DFT results

r²SCAN gives Mo2Ru3IrCo2 (Pmm2, #25) a calculated density of 12.61 g/cc, a ⟨dNN⟩ of 2.609 Å, a lattice parameter along the a axis of 3.761 Å, a b-axis lattice constant of 3.774 Å, a cell length c of 7.472 Å and an average distance from the Mo site to its 12 nearest neighbors of 2.657 Å.
r²SCAN gives PbSn2ZnS4 (P4mm, #99) a calculated density of 5.588 g/cc, a ⟨dNN⟩ of 2.607 Å, a lattice parameter along the a axis of 4.068 Å, a cell length c of 11.46 Å and an average distance from the S site to its 6 nearest neighbors of 2.877 Å.
r²SCAN gives Ca4N4ClF (C2, #5) a calculated density of 2.819 g/cc, a ⟨dNN⟩ of 1.949 Å, a lattice parameter along the a axis of 13.25 Å, a b-axis lattice constant of 3.913 Å, a cell length c of 6.354 Å and a conventional unit cell angle β of 104.6 degrees.
r²SCAN gives LuTi3C3 (Cc, #9) a calculated density of 6.618 g/cc, a ⟨dNN⟩ of 2.090 Å, a lattice parameter along the a axis of 7.686 Å, a b-axis lattice constant of 9.579 Å, a cell length c of 6.127 Å and a conventional unit cell angle β of 127.9 degrees.
r²SCAN predicts that Hf4MoSi3 (I4/mcm, #140) has a calculated density of 10.80 g/cc, a ⟨dNN⟩ of 2.660 Å, a lattice parameter along the a axis of 10.29 Å, a cell length c of 5.188 Å and an average distance from the Hf site to its 15 nearest neighbors of 3.066 Å.
r²SCAN predicts that CsLuCdSe3 (Cmcm, #63) has a calculated density of 5.798 g/cc, a ⟨dNN⟩ of 2.829 Å, a lattice parameter along the a axis of 4.218 Å, a b-axis lattice constant of 16.16 Å, a cell length c of 11.04 Å and a mean first-shell distance ⟨R⟩ for the Se site of 2.781 Å.
r²SCAN gives GeBi2S2Te2 (Imm2, #44) a calculated density of 6.289 g/cc, a ⟨dNN⟩ of 2.651 Å, a lattice parameter along the a axis of 5.729 Å, a b-axis lattice constant of 6.159 Å, a cell length c of 12.12 Å and an average distance from the Bi site to its 6 nearest neighbors of 3.020 Å.
HSE06+D3 gives HfPtS4 (P-3m1) a calculated density of 6.756 g/cc, a ⟨dNN⟩ of 2.450 Å, a lattice parameter along the a axis of 3.568 Å, a cell length c of 22.37 Å and an average distance from the Hf site to its 6 nearest neighbors of 2.522 Å.
PBEsol predicts that CoAu2Pd (P4/mmm, #123) (remark: doubtful) has a calculated density of 15.72 g/cc.
r2SCAN+D3(BJ) gives Sr2MgCl6 (C2/m, #12) a calculated density of 3.076 g/cc, a ⟨dNN⟩ of 2.632 Å, a lattice parameter along the a axis of 11.84 Å, a b-axis lattice constant of 4.061 Å, a cell length c of 9.264 Å and a conventional unit cell angle β of 91.43 degrees.
r²SCAN gives Ba2Mg6GaSi2 (Cm) a calculated density of 3.127 g/cc, a ⟨dNN⟩ of 2.873 Å, a lattice parameter along the a axis of 16.95 Å, a b-axis lattice constant of 9.287 Å, a cell length c of 8.493 Å and a conventional unit cell angle β of 119.8 degrees.
r²SCAN gives BaPdBi2 (Cmcm, #63) a calculated density of 8.817 g/cc, a ⟨dNN⟩ of 2.999 Å, a lattice parameter along the a axis of 5.072 Å, a b-axis lattice constant of 19.18 Å, a cell length c of 5.123 Å and a mean first-shell distance ⟨R⟩ for the Bi site of 2.884 Å.
r²SCAN predicts that AgCu3Se2 (C2/m, #12) has a calculated density of 7.237 g/cc, a ⟨dNN⟩ of 2.471 Å, a lattice parameter along the a axis of 15.16 Å, a b-axis lattice constant of 3.899 Å, a cell length c of 8.519 Å and a conventional unit cell angle β of 123.7 degrees.
HSE06 predicts that Cs2YScO4 (P-3m1, #164) has a calculated density of 5.581 g/cc, a ⟨dNN⟩ of 2.453 Å, a lattice parameter along the a axis of 3.433 Å, a cell length c of 13.52 Å and an average distance from the O site to its 3 nearest neighbors of 2.260 Å.
r²SCAN predicts that Ti7Co (Im-3m, #229) has a calculated density of 5.159 g/cc, a ⟨dNN⟩ of 2.741 Å, a lattice parameter along the a axis of 6.330 Å and an average distance from the Ti site to its 8 nearest neighbors of 2.741 Å.
r²SCAN predicts that Pt2PbSi2 (P63/mmc) has a calculated density of 11.65 g/cc, a ⟨dNN⟩ of 2.491 Å, a lattice parameter along the a axis of 4.066 Å, a cell length c of 13.02 Å and an average distance from the Pb site to its 6 nearest neighbors of 2.898 Å.
r²SCAN gives Rh2Ga2Sn (P-3m1, #164) a calculated density of 9.107 g/cc, a ⟨dNN⟩ of 2.506 Å, a lattice parameter along the a axis of 4.362 Å, a cell length c of 5.135 Å and an average distance from the Ga site to its 11 nearest neighbors of 2.854 Å.
r²SCAN predicts that HfAl3C3Si (R3m, #160) has a calculated density of 5.491 g/cc, a ⟨dNN⟩ of 2.190 Å, a lattice parameter along the a axis of 3.160 Å, a cell length c of 33.94 Å and a mean first-shell distance ⟨R⟩ for the Al site of 2.117 Å.
PBEsol predicts that Ag3ZrSe4 (Pmm2, #25) has a calculated density of 5.903 g/cc and a ⟨dNN⟩ of 2.531 Å.
rVV10 gives Br (Immm, #71) a calculated density of 4.433 g/cc, a ⟨dNN⟩ of 2.685 Å, a lattice parameter along the a axis of 2.685 Å, a b-axis lattice constant of 3.221 Å, a cell length c of 6.922 Å and a shortest interatomic distance involving Br of 2.685 Å. As measured, Br (solid, Cmce) has a density of 4.1 g/cm³ (solidified).
r²SCAN predicts that TlInS (C2/m) has a calculated density of 6.838 g/cc, a ⟨dNN⟩ of 2.746 Å, a lattice parameter along the a axis of 13.15 Å, a b-axis lattice constant of 4.006 Å, a cell length c of 7.465 Å and a conventional unit cell angle β of 119.8 degrees.
r²SCAN predicts that Heusler TiNi2Al has a calculated density of 6.387 g/cc, a ⟨dNN⟩ of 2.532 Å, a lattice parameter along the a axis of 5.847 Å and an average distance from the Ni site to its 8 nearest neighbors of 2.532 Å. Experimentally, it has a density of 6.38 g/cm³ (DO3) and a = 5.85 Å (L2_1 (Heusler)).
r²SCAN gives TiSe2 (Pbcn) a calculated density of 5.151 g/cc, a ⟨dNN⟩ of 2.469 Å, a lattice parameter along the a axis of 5.727 Å, a b-axis lattice constant of 7.380 Å, a cell length c of 6.280 Å and an average distance from the Ti site to its 6 nearest neighbors of 2.558 Å. Experiment gives TiSe2 (hexagonal, P-3m1) a density of 5.26 g/cm³.
PBEsol gives Pd8Ag (I4/mmm, #139) a calculated density of 11.89 g/cc, a ⟨dNN⟩ of 2.684 Å, a lattice parameter along the a axis of 9.725 Å, a cell length c of 2.833 Å and an average distance from the Pd site to its 10 nearest neighbors of 2.721 Å.
r²SCAN gives CuS (C2/c) a calculated density of 4.899 g/cc, a ⟨dNN⟩ of 2.248 Å, a lattice parameter along the a axis of 5.571 Å, a b-axis lattice constant of 4.116 Å, a cell length c of 5.862 Å and a conventional unit cell angle β of 105.4 degrees. Experiment gives CuS (covellite, P63/mmc) a density of 4.682 g/cm³ (X-ray).
r2SCAN+rVV10 gives InSbSe2 (R3m) a calculated density of 5.847 g/cc, a ⟨dNN⟩ of 2.898 Å, a lattice parameter along the a axis of 4.066 Å, a cell length c of 23.48 Å and a mean first-shell distance ⟨R⟩ for the Se site of 2.924 Å.
r²SCAN gives CoSc2O (R-3m, #166) a calculated density of 5.050 g/cc, a ⟨dNN⟩ of 2.345 Å, a lattice parameter along the a axis of 3.105 Å, a cell length c of 19.47 Å and an average distance from the Co site to its 12 nearest neighbors of 2.845 Å.
PBEsol gives NpCuNO (P4/nmm, #129) a calculated density of 11.99 g/cc, a ⟨dNN⟩ of 2.211 Å, a lattice parameter along the a axis of 3.457 Å, a cell length c of 7.667 Å and an average distance from the N site to its 4 nearest neighbors of 2.187 Å.
PBEsol gives ordered Ta0.25Nb0.75As (P21/m, #11) (at 3 GPa) a calculated density of 9.152 g/cc, a ⟨dNN⟩ of 2.534 Å and an average distance from the As site to its 6 nearest neighbors of 2.704 Å.
r²SCAN gives NbRh4Al5 (P4/mmm, #123) a calculated density of 7.647 g/cc, a ⟨dNN⟩ of 2.598 Å, a lattice parameter along the a axis of 2.960 Å, a cell length c of 15.85 Å and an average distance from the Nb site to its 12 nearest neighbors of 2.889 Å.
r²SCAN gives NiAgGa4 (P4/mmm) a calculated density of 7.342 g/cc, a ⟨dNN⟩ of 2.466 Å, a lattice parameter along the a axis of 4.011 Å, a cell length c of 6.263 Å and an average distance from the Ga site to its 9 nearest neighbors of 2.696 Å.
r2SCAN+D3(BJ) gives C4H6Te4 (P21/c, #14) a calculated density of 4.425 g/cc, a ⟨dNN⟩ of 1.417 Å, a lattice parameter along the a axis of 3.481 Å, a b-axis lattice constant of 13.58 Å, a cell length c of 9.034 Å and a conventional unit cell angle β of 97.15 degrees.